Relaxed structures from a DFT study of an N vacancy near the interface of SiO2 on the polar faces of Al0.25Ga0.75N

They can include metastable forms and reference structures, such as a clean host or a free molecule. Learned potentials proposed many of the starting structures, and made any amorphous part.

A periodic cell (Al40Ga118H12N149O146Si66, charge +1), relaxed in HSE06:
531
Lattice="11.0371 11.4701 0 -11.9201 11.4701 0 0.8757 -0.6175 24.9292" pbc="T T T"
N -2.982 7.179 0.497
N -9.173 8.836 0.466
N 2.304 8.836 0.459
N -3.422 18.645 0.495
N -6.853 11.063 0.614
N 4.628 11.062 0.601
N -2.072 4.157 0.698
N 3.297 5.713 0.741
N 0.164 6.445 0.722
N -6.055 7.932 0.708
N 5.425 7.93 0.703
N -2.514 15.625 0.703
N 2.856 17.183 0.735
N -0.276 17.912 0.723
N -5.679 16.358 0.767
N 5.8 16.361 0.758
N -1.102 1.133 0.948
N 1.04 3.392 0.874
N -0.72 9.564 0.858
N -3.694 10.32 0.868
N 7.788 10.318 0.86
N -10.032 11.882 0.891
N 1.446 11.883 0.88
N -1.547 12.603 0.948
N -4.696 13.373 0.898
N 6.786 13.373 0.881
N 0.596 14.861 0.864
N -1.158 21.032 0.861
N -7.782 14.161 0.979
N 3.696 14.162 0.963
Ga -1.182 7.713 1.239
Ga -7.382 9.299 1.229
Ga 4.097 9.3 1.223
Ga -1.623 19.18 1.238
Ga -0.322 4.699 1.348
Ga -3.448 5.408 1.254
Ga 1.924 7.034 1.276
Ga -4.256 8.509 1.317
Ga 7.224 8.509 1.312
Al -10.419 10.062 1.294
Al 1.058 10.064 1.287
Ga -8.171 12.316 1.331
Ga 3.309 12.316 1.321
Ga -0.761 16.166 1.35
Ga -3.888 16.877 1.257
Ga 1.484 18.5 1.277
Ga -2.464 2.393 1.415
Ga 2.794 3.972 1.445
Al 5.023 6.173 1.387
Al -1.989 10.854 1.447
Al 9.491 10.854 1.442
Ga -5.126 11.551 1.37
Ga 6.355 11.553 1.358
Ga -2.905 13.862 1.42
Ga 2.35 15.44 1.434
Al 4.581 17.641 1.386
Al 0.596 1.652 1.472
Al 0.155 13.122 1.466
Ga -6.01 14.64 1.525
Ga 5.47 14.639 1.509
N -3.44 5.453 3.247
N -1.202 7.724 3.22
N -7.367 9.232 3.24
N 4.111 9.23 3.227
N 1.106 9.985 3.207
N -3.881 16.922 3.25
N -1.642 19.191 3.219
N 0.668 21.456 3.218
N 0.634 1.644 3.34
N -0.306 4.695 3.294
N 5.011 6.222 3.289
N 1.976 7.016 3.265
N -4.316 8.486 3.27
N 7.165 8.486 3.263
N -2.033 10.796 3.323
N 9.449 10.795 3.317
N -5.148 11.558 3.327
N 6.338 11.56 3.309
N -8.19 12.327 3.312
N 3.291 12.327 3.294
N 0.19 13.115 3.33
N -0.746 16.162 3.296
N 4.569 17.692 3.288
N 1.535 18.485 3.266
N 2.816 3.997 3.386
N -2.944 13.877 3.365
N 8.537 13.879 3.359
N -6.013 14.675 3.444
N 5.472 14.678 3.421
N 2.371 15.469 3.368
Ga 1.03 3.443 3.946
Ga -2.085 4.214 3.926
Al 3.267 5.757 3.912
Ga 0.168 6.487 3.875
Ga -2.96 7.223 3.896
Al -6.051 7.989 3.872
Al 5.429 7.995 3.866
Al 2.389 8.764 3.884
Ga -0.691 9.503 3.863
Ga -3.815 10.274 3.923
Ga 7.664 10.276 3.915
Ga -6.906 11.022 3.931
Ga 4.579 11.023 3.92
Ga -9.965 11.798 3.885
Ga 1.515 11.799 3.877
Ga -1.589 12.596 3.93
Ga 9.883 12.595 3.927
Ga 3.685 14.126 3.949
Ga 0.594 14.908 3.949
Ga -2.524 15.684 3.928
Al 5.883 16.448 3.922
Al -5.595 16.453 3.924
Al 2.825 17.219 3.911
Ga -0.273 17.953 3.876
Ga -3.402 18.695 3.895
Al 1.949 20.227 3.889
Ga -1.136 20.97 3.86
Ga -4.703 13.342 3.978
Ga 6.772 13.345 3.97
Ga -7.798 14.12 3.967
N 3.239 5.766 5.817
N -6.06 8.032 5.788
N 5.423 8.033 5.781
N 2.41 8.747 5.813
N -0.699 9.518 5.813
N -9.972 11.814 5.85
N 1.503 11.814 5.824
N 5.89 16.447 5.819
N -5.589 16.451 5.821
N 2.798 17.227 5.815
N -3.39 18.722 5.85
N 1.972 20.208 5.819
N -1.14 20.985 5.81
N 0.997 3.454 5.879
N -2.033 4.22 5.874
N 0.191 6.46 5.852
N -2.95 7.251 5.851
N -3.858 10.315 5.887
N 7.631 10.313 5.875
N -6.889 11.017 5.923
N 4.606 11.013 5.887
N -1.595 12.586 5.867
N 9.884 12.586 5.865
N -4.725 13.309 5.918
N 6.757 13.313 5.906
N -7.807 14.111 5.939
N 3.679 14.122 5.889
N 0.559 14.916 5.88
N -2.474 15.688 5.877
N -0.25 17.925 5.853
Ga 2.772 3.98 6.443
Al -0.295 4.709 6.449
Al 1.93 6.996 6.416
Al 4.149 9.262 6.448
Ga -2.041 10.785 6.443
Ga 9.438 10.784 6.443
Al 1.493 18.448 6.42
Ga 0.617 21.491 6.443
Ga 0.615 1.635 6.457
Ga -3.395 5.468 6.514
Ga 5.019 6.261 6.496
Ga -1.17 7.751 6.458
Ga -4.298 8.507 6.494
Ga 7.182 8.514 6.494
Al -7.333 9.249 6.455
Ga 1.061 10.039 6.452
Al -5.153 11.561 6.491
Al 6.331 11.561 6.481
Ga -8.229 12.306 6.522
Ga 3.264 12.314 6.476
Ga 0.183 13.095 6.469
Ga -2.927 13.871 6.453
Ga 8.545 13.872 6.452
Ga -6.004 14.668 6.473
Ga 5.461 14.66 6.484
Ga 2.345 15.429 6.453
Al -0.729 16.169 6.45
Ga -3.83 16.943 6.512
Ga 4.575 17.716 6.497
Ga -1.61 19.216 6.457
N -0.291 4.681 8.335
N 1.931 6.979 8.32
N -0.729 16.14 8.335
N 1.502 18.429 8.324
N 0.66 1.612 8.398
N 2.803 3.954 8.382
N -1.197 7.781 8.406
N 4.186 9.238 8.364
N -7.283 9.253 8.381
N 1.069 10.102 8.42
N -2.039 10.773 8.38
N 9.456 10.772 8.381
N -5.206 11.575 8.397
N 6.329 11.581 8.378
N 3.238 12.357 8.432
N 0.213 13.05 8.413
N -2.944 13.854 8.374
N 8.549 13.858 8.373
N -6.031 14.716 8.431
N 5.433 14.7 8.439
N 2.376 15.389 8.388
N -1.631 19.246 8.405
N 0.639 21.531 8.403
N -3.438 5.448 8.467
N -6.412 6.246 8.494
N 5.069 6.257 8.494
N -4.341 8.483 8.462
N 7.145 8.488 8.46
N -3.872 16.924 8.466
Ga 0.122 6.476 8.937
Ga 2.388 8.777 8.914
Al 3.684 14.147 8.935
Al -7.766 14.306 8.937
Ga -0.314 17.934 8.934
Ga 1.952 20.215 8.919
Ga 1.026 3.414 9.035
Ga -2.058 4.17 9.011
Ga 3.278 5.732 9.024
Ga -3.802 10.274 8.997
Ga 7.67 10.29 8.997
Al -6.828 10.936 9.048
Ga 4.57 11.048 9.021
Ga -9.909 11.845 9.024
Al 1.522 11.845 9.045
Ga -1.602 12.576 8.967
Ga 9.876 12.573 8.969
Ga -4.703 13.382 9.021
Ga 6.776 13.383 9.016
Ga 0.599 14.862 9.031
Ga -2.495 15.639 9.009
Ga 2.843 17.148 9.029
Ga -2.955 7.239 9.101
Al 5.433 8.022 9.148
Ga -0.694 9.545 9.076
Al 5.886 16.42 9.132
Al -5.578 16.453 9.133
Ga -3.394 18.721 9.101
Ga -1.138 21.01 9.079
Al -6.04 7.99 9.154
N -7.821 14.177 10.735
N 2.368 8.693 10.85
N 3.654 14.198 10.77
N -2.036 4.107 10.92
N 0.163 6.493 10.86
N -3.771 10.29 10.909
N 7.71 10.296 10.913
N -6.943 11.022 10.932
N -1.617 12.59 10.867
N 9.878 12.59 10.867
N -2.481 15.579 10.918
N -0.277 17.961 10.856
N 1.927 20.156 10.851
N 1.001 3.317 10.975
N 3.208 5.728 11.005
N -2.935 7.244 11.04
N 4.541 11.026 11.009
N -9.886 11.872 11.035
N 1.559 11.863 10.997
N -4.66 13.386 10.966
N 6.824 13.387 10.965
N 0.555 14.78 10.976
N 2.77 17.193 11.01
N -3.375 18.717 11.04
N -6.127 8.08 11.139
N 5.352 8.083 11.139
N -0.642 9.585 11.075
N -5.603 16.404 11.09
N 5.88 16.403 11.093
N -1.074 21.06 11.074
Al 1.88 6.962 11.178
Al 1.442 18.419 11.176
Ga -0.281 4.681 11.52
Ga -2.033 10.837 11.542
Ga 9.444 10.838 11.545
Ga -5.106 11.579 11.493
Ga 6.363 11.586 11.511
Ga -8.08 12.475 11.527
Ga 3.37 12.474 11.496
Al 0.112 13.01 11.548
Al -2.885 13.846 11.54
Al 8.592 13.841 11.54
Ga -0.715 16.144 11.513
Al 0.558 1.549 11.554
Ga 2.749 3.901 11.628
Al -7.527 9.331 11.646
Ga -10.286 10.049 11.574
Ga 1.187 10.057 11.573
Ga -6.085 14.557 11.56
Ga 5.386 14.55 11.571
Ga 2.314 15.359 11.642
Ga -3.312 5.407 11.656
Ga -1.14 7.744 11.736
Ga -4.25 8.537 11.679
Ga 7.229 8.549 11.677
Al 3.95 9.342 11.652
Ga -3.747 16.883 11.654
Ga -1.576 19.211 11.735
Ga 4.978 6.227 11.797
Ga 4.537 17.68 11.799
O -6.881 13.436 12.999
O 4.63 13.455 13.023
H 2.87 3.75 13.142
O -8.766 9.745 13.1
O 2.684 9.741 13.104
O 0.246 0.94 13.161
O -0.22 12.408 13.156
O -2.613 13.606 13.23
O 8.892 13.603 13.227
H 2.364 15.251 13.165
O -0.542 16.623 13.246
O -0.09 5.143 13.255
H -0.934 7.852 13.256
O -5.027 11.364 13.259
O 6.504 11.404 13.279
H -1.368 19.33 13.253
O -2.775 5.253 13.366
O -3.95 8.914 13.444
O 7.534 8.922 13.443
O -3.229 16.709 13.367
O 4.973 6.041 13.618
O 4.537 17.515 13.622
O 9.09 11.042 13.708
O -2.419 11.05 13.698
Si 9.867 12.55 13.941
Si -1.631 12.554 13.938
Si -3.995 10.407 14.02
Si 7.502 10.412 14.029
Si -1.393 5.233 14.186
Si -1.841 16.702 14.18
O 3.259 7.687 14.612
Si -6.741 13.728 14.624
Si 4.758 13.735 14.637
O 2.812 19.148 14.615
Si -8.472 9.26 14.683
Si 3.001 9.27 14.681
O -5.558 14.859 14.748
O 5.933 14.873 14.772
O -7.08 10.004 14.937
O 4.393 10.024 14.92
Si 4.126 6.351 14.954
Si 3.688 17.816 14.958
O -8.209 14.177 15.121
O 3.284 14.173 15.138
O -1.318 3.992 15.21
O 2.989 5.215 15.218
O -1.389 6.542 15.172
O -1.754 15.464 15.206
O 2.552 16.681 15.226
O -1.843 18.014 15.161
O -0.844 1.451 15.474
O -4.558 10.493 15.542
O 6.923 10.477 15.548
O -6.343 12.465 15.526
O 5.159 12.472 15.544
O -1.297 12.921 15.47
O 1.149 3.227 15.678
O 0.712 14.688 15.68
Si 2.678 3.742 15.813
O -9.601 9.534 15.806
O 1.881 9.534 15.815
Si 2.243 15.205 15.816
O -3.732 5.579 15.883
Si -6.108 10.906 15.856
Si 5.375 10.908 15.852
O -4.184 17.046 15.869
Si -0.415 2.943 16.003
Si -0.854 14.411 15.999
Si -4.814 15.532 16.041
Si 6.674 15.537 16.063
O -6.449 6.57 16.326
O 5.025 6.571 16.322
Si -2.538 6.653 16.285
Si -2.99 18.123 16.276
O -2.842 8.25 16.522
O 8.63 8.249 16.518
O -0.56 9.638 16.649
O -1.003 21.102 16.644
O -3.797 14.474 16.714
O 7.691 14.476 16.733
O -6.013 15.73 17.114
O 5.478 15.735 17.139
Si 0.967 9.38 17.163
Si 0.523 20.847 17.158
Si 9.469 9.373 17.348
O 4.899 10.566 17.347
O 2.969 3.783 17.377
Si -2.007 9.375 17.353
O -6.574 10.578 17.355
O 2.525 15.252 17.382
O -0.863 3.044 17.566
Si 5.575 5.752 17.648
O -2.874 10.721 17.629
O 8.612 10.726 17.626
O -1.312 14.512 17.559
O -2.024 6.159 17.738
Si 5.137 17.228 17.658
O -2.473 17.623 17.725
O 1.079 7.925 17.915
O 0.639 19.393 17.91
Si -2.417 2.955 18.07
Si -2.868 14.423 18.054
O -10.046 10.524 18.225
O 1.434 10.526 18.229
O -4.569 6.267 18.484
O 6.906 6.26 18.472
Si 3.122 4.596 18.743
O 4.38 5.619 18.715
Si 2.682 16.068 18.744
O 3.936 17.098 18.719
O -3.063 13.045 18.847
O -2.049 20.365 18.845
Si -3.06 5.764 18.919
O -1.602 8.901 18.85
Si -6.542 11 18.915
Si 4.937 10.999 18.904
O 8.429 13.045 18.86
Si -3.506 17.229 18.908
O 1.82 5.527 18.974
Si -3.448 11.493 18.956
Si 8.032 11.495 18.953
O -3.358 15.617 19.048
O 1.377 16.996 18.975
O -2.906 4.152 19.061
O 4.055 12.348 19.114
O -7.421 12.35 19.125
O -5.015 11.369 19.191
O 6.463 11.378 19.173
Si 1.379 7.053 19.277
Si 0.935 18.521 19.274
O 3.387 3.413 19.797
O -7.034 9.714 19.79
O 4.451 9.714 19.787
Si -10.234 11.079 19.751
Si 1.251 11.083 19.755
O 2.953 14.887 19.798
O 2.108 1.154 19.962
O 2.607 7.793 20.017
O 1.67 12.629 19.963
O 2.161 19.261 20.017
Si -8.334 13.309 20.078
Si 3.15 13.311 20.072
Si -1.519 9.833 20.183
Si 9.953 9.827 20.177
O 11.193 10.849 20.172
O -0.278 10.853 20.18
O -2.578 6.484 20.277
O 0.092 6.883 20.27
O -2.804 10.789 20.265
O 8.666 10.779 20.262
O -3.023 17.947 20.267
O -0.354 18.351 20.263
Si -8.214 9.087 20.715
Si 3.272 9.089 20.713
O -9.339 10.241 20.8
O 2.148 10.246 20.801
Si -1.302 7.118 21.049
Si -1.748 18.583 21.042
O -1.443 8.71 21.32
O -1.89 20.174 21.314
O -7.585 13.357 21.506
O 3.904 13.356 21.496
O -6.13 11.222 22.111
O 5.356 11.219 22.104
O -7.842 8.65 22.241
O 3.641 8.65 22.24
O -1.393 6.462 22.56
Si -6.677 12.637 22.606
Si 4.807 12.633 22.598
O -1.838 17.924 22.551
O 5.362 4.203 23.247
O -5.337 8.644 23.194
O 6.148 8.637 23.185
O 4.922 15.679 23.238
O 0.001 4.292 23.302
O 1.566 7.312 23.266
O -0.441 15.762 23.307
O 1.122 18.785 23.274
O -1.262 1.922 23.398
O -2.694 4.103 23.404
O 2.765 4.7 23.369
O -4.08 6.262 23.415
O 7.399 6.256 23.413
O -5.486 13.417 23.387
O -1.707 13.393 23.401
O 5.993 13.418 23.379
O -3.136 15.575 23.412
O 2.324 16.175 23.361
O 1.557 0.875 23.537
Ga -5.454 10.383 23.544
Ga 6.03 10.377 23.536
O 1.112 12.343 23.528
O 4.679 6.614 23.568
O -2.748 8.335 23.588
O 8.738 8.328 23.584
Si 2.712 8.377 23.559
O -3.711 10.912 23.607
O 7.773 10.905 23.594
O 4.237 18.089 23.568
Si 2.272 19.847 23.563
Ga 1.204 5.572 23.693
Si -2.523 6.749 23.684
O -9.446 9.865 23.698
O 2.027 9.862 23.69
O -1.139 10.347 23.654
O 10.347 10.345 23.654
O 3.691 12.13 23.742
Ga -4.898 15.187 23.74
Ga 6.581 15.189 23.732
Ga 0.763 17.042 23.695
Si -2.963 18.212 23.681
Si -1.263 3.466 23.81
O -7.786 12.134 23.756
Si -1.705 14.935 23.815
Ga -0.191 0.591 23.893
Si 4.213 5.079 23.867
Si -5.326 7.239 23.86
Si 6.153 7.236 23.857
Ga -0.634 12.062 23.893
Si 3.772 16.551 23.862
Si -2.611 9.857 24.027
Si 8.873 9.851 24.02
Si -9.19 11.416 24.061
Si 2.287 11.414 24.051
H 1.948 2.753 24.78
H 0.1 9.047 24.768
H -3.862 12.726 24.804
H 7.625 12.726 24.787
H 1.499 14.224 24.769
H -0.334 20.514 24.771
H -6.809 13.578 24.896
H 4.668 13.579 24.88
